First-principles data

Compound	Symmetry	Case	Functional	Remark	Volume per atom [A^3/atom]
Sn3Ge12Si	R3m	-0.8% biaxial strain in the (0001) plane	DFT-HSE06	-	24.6
Cu₄LiAl	#12	under uniaxial strain of +1% in the [001] direction	PET-OMat-S (machine-learned potential)	-	12.4
Fe₃Ni₅	#166	at 7.5 gigapascals	EAM (force field)	-	10.3
Mn2SnGe	I4mm	+3% biaxial strain in the (001) plane	MACE-MPA-0 (machine-learned potential)	-	17.2
HgPbSSe	#10	at 1.5 gigapascals	DFT-r2SCAN	-	25.5
MgZnPb	#194	-	r²SCAN+SOC	-	22.0
copper cadmium germanium selenide	#42	-	DFT-PBEsol	-	22.7
Pt10CdIn	Cmmm	+0.8% biaxial strain in the (001) plane	DFT-PBEsol	-	15.6
carbon ditelluride	#136	at 2 gigapascals	r²SCAN+D3(BJ)	-	30.8
cesium hexafluoronickelate(IV)	#225	-	DFT-r2SCAN	-	19.6
CaWS4	I41/a	-	DFT-r2SCAN	-	24.4
C₄H₇N₃Se₂	#14	-	r²SCAN+rVV10	doubtful: the cells may differ in a second way, such as a distortion that only some of them made, so their differences needn't come from the stated change	11.6
HfZr₆In	#65	P4/mmm-type ordering	DFT-PBEsol	doubtful: it relaxed to a cell whose proportions differ from the given one's by over 8%	21.9
Ni₃CdAl₂	#123	-	DFT-r2SCAN	-	12.7
HfNbMo₂N₄	#156	-	DFT-PBEsol	-	10.3
RbKGe₂H₆	#6	-	DFT (LDA)	-	15.4